First-principles data

When Ag on the In site in bixbyite indium oxide (space group Ia-3) (charge +2, on the In site with 6 O at 2.18 Å, atom: In with 6 O at 2.12 to 2.29 Å, 3.4 Å from the defect) is calculated with r2SCAN meta-GGA, the In Bader charge q (ground state) is 1.93 e and the defect-induced change in the Bader charge on indium is 0.00 e.